Q: What does PBEsol on r²SCAN geometries give for solute Sc atoms in TiAl3 [I4/mmm] (chemical-potential range limited by precipitation of the pure elements or by vacancies forming spontaneously, without other compounds as competing phases) (remark: the same calculation in r2SCAN missed its lab check; this route is in doubt)?
A: The equilibrium E_a for Al-vacancy-assisted diffusion from the ground-state site, Ti-rich is 2.95 eV and the activation energy for Al-vacancy-mediated diffusion at equilibrium under Al-rich conditions, referenced to the most stable site is 5.33 eV.

Task: estimate the r²SCAN result for solute Mn atoms in OsAl [Pm-3m] (chemical-potential range limited by precipitation of the pure elements or by vacancies forming spontaneously, without other compounds as competing phases) (remark: this method missed its lab check).
Answer: equilibrium E_a for Al-vacancy-assisted diffusion from the ground-state site, Os-rich 7.23 eV and activation energy for Al-vacancy-mediated diffusion at equilibrium under Al-rich conditions, referenced to the most stable site 9.67 eV

Q: What does RPBE on r²SCAN geometries give for solute Au atoms in PtAl2 [Fm-3m] (chemical-potential range limited by precipitation of the pure elements or by vacancies forming spontaneously, without other compounds as competing phases) (remark: the same calculation in r2SCAN missed its lab check; this route is in doubt)?
A: The equilibrium E_a for Al-vacancy-assisted diffusion from the ground-state site, Pt-rich is 1.57 eV and the activation energy for Al-vacancy-mediated diffusion at equilibrium under Al-rich conditions, referenced to the most stable site is 5.46 eV.

Task: estimate the RPBE on r²SCAN geometries result for dissolved V in NiAl [Pm-3m] (rich limits set by the pure elements or spontaneous vacancies, ignoring other compounds) (remark: the same calculation in r2SCAN missed its lab check).
Answer: equilibrium E_a for Al-vacancy-assisted diffusion from the ground-state site, Ni-rich 2.72 eV and activation energy for Al-vacancy-mediated diffusion at equilibrium under Al-rich conditions, referenced to the most stable site 4.19 eV